First-principles data

* CuAgAu₂Ga₄O₈ (space group C2/m, no. 12): DFT-PBEsol bulk modulus 166 GPa
* Ba₂Ag₃Al₄Sn (space group C222, no. 21), Ge_Al center (site 3 of 3), 1-in-12 replacement: DFT-r2SCAN average DOS within approximately ±0.4 eV of the Fermi level 0.469 states/eV per atom
* HfNb₂N (space group P4/nmm, no. 129), (100) facet, slab thickness = 9.7 Å: DFT-r2SCAN mean nearest-neighbour (NN) spacing 2.303 Å, slab thickness between the outermost nuclei 8.238 Å, minimum distance between any two atoms 1.970 Å
* Mg3PdIn (space group C2/m), (100) surface, 10.2 Å film: SCAN+rVV10 (remark: doubtful: it includes the strain energy of another functional's geometry) E_surf 0.88 J/m²